Simulation summary

1. Si0.5Ge0.5(100)-(2×1):H, one H per dimer atom, with an added O areal density of 0.8 nm⁻², recoil ejection of SiHO from the surface, kick along the outward normal to the group SiHO as a whole with ligands that it shared with its neighbours, which has 1 Si-Si, 1 Si-Ge and 1 O-Si bonds to the surface and whose Si lies 1.38 Å below the highest atom, 1.22 nm² cell at 0 K: r²SCAN (remark: Bader's method divides the host's own bonds unreliably) Bader charge of the kicked Si (before the kick) 1.55 e, mean Bader charge of the Ge bonded to it (before the kick) 0.07 e, mean Bader charge of the Si bonded to it (before the kick) 0.63 e